Calculated properties

Compound & Symmetry & System & Functional & Calculated energy band gap [eV] \\
\hline
In2La & Cmmm & using the CeIn2 cell parameters & HSE06 hybrid DFT & 0.00 \\
NbW3SSe7 & P3m1 & at 1.5 GPa & HSE06+D3(BJ) & 0.00 \\